Calculated properties

AuCuH2S2 (space group #13) was studied in r²SCAN+D4, where its crystal density equals 5.70 g/cm3.

NNa2O2V (space group #20) was studied in r²SCAN+rVV10, where its formation energy from the elements equals -1.9 eV atom⁻¹.